Computed values

1. orthorhombic RbFeS2 (Immm): r2SCAN formation energy per atom -1.05 eV atom⁻¹
2. monoclinic K2Ba2W3O12 (C2): r2SCAN formation energy per atom -2.63 eV atom⁻¹
3. TiVO4 (P212121): r2SCAN+U formation energy per atom -2.76 eV atom⁻¹
4. tetragonal TaMn4Co10Ge5 (I4/m): r2SCAN formation energy per atom -0.23 eV atom⁻¹